DFT results

Task: estimate the r²SCAN result for Tl<sub>2</sub>Hf<sub>7</sub>N<sub>6</sub> (P-3m1).
Answer: net magnetic moment 0.00 μB/atom

Task: estimate the r²SCAN result for La<sub>2</sub>TaN<sub>2</sub>S<sub>2</sub> (I4/mmm).
Answer: net magnetic moment 0.00 μB/atom